Computed values

[r2SCAN+rVV10] a free-standing (100) film of 6 cation layers cut from polar orthorhombic (Pca21) HfO2, polar axis c, 1×2 cell, bare, doped with 1 Ta for Hf and 1 N for O per 51 Å² cell, dopants in the outermost cation layer (remark: not checked against measurements): mean CN_eff(Ta) = 4.1, mean distance from Ta to its bonded neighbours = 1.912 Å, average Bader charge on the tantalum atoms = 2.74 e, average number of cation neighbors of N = 4, mean distance from N to its bonded neighbours = 2.160 Å, average Bader charge on the nitrogen atoms = -1.62 e